DFT results

crystal	space group	case	method	remark	binding energy of interstitial Cl to the vacancy (positive if they attract, without zero-point energy) [eV]	binding energy of interstitial Cl to the vacancy (positive if they attract, with zero-point energy from r2SCAN) [eV]
hexagonal TiB$_2$	P6/mmm, No. 191	Cl bound to the B vacancy, Cl coordinated by 3 B and 6 Ti	r2SCAN+rVV10 on rescaled r2SCAN geometries	not checked against measurements	6.49	6.54